Simulation summary

Q: What does r2SCAN molecular dynamics give for the recoil ejection of SiHCl from the surface of initially bare Si(100), with buckled dimers (p(2×2)), then modified (added HCl: 5.1 per nm²) (kick along the outward normal to the group SiHCl as a whole, which has 2 Si-Si bonds to the surface and whose Si lies 1.93 Å below the highest atom, 1.18 nm² cell at 0 K, one trajectory after a recoil of 6.046 eV)?
A: The force pulling the SiHCl back (at 291.97 fs) is 0.10 eV/Å.